CSi3 (P3m1, no. 156) | PBE+D3(BJ) | D(E) averaged from about 0.2 eV below to about 0.2 eV above EF 0.198 states/eV per atom | ⟨vF⟩ 4.933 10⁵ m/s
ordered Hg0.5Zn0.5Se0.5Te0.5(11-20) slab (R3m, no. 160), thickness t = 8.6 Å | GGA-PBEsol | surface energy σ 0.25 J m⁻²